DFT results

Q: What does DFT-HSE06 give for orthorhombic Li₂TlGaSe₄ [Fmm2, No. 42]?
A: The computed E_g is 1.59 eV.

Q: What does DFT-HSE06 give for hexagonal Pt₂PbSi₂ [P6₃/mmc, No. 194]?
A: The computed E_g is 0.00 eV.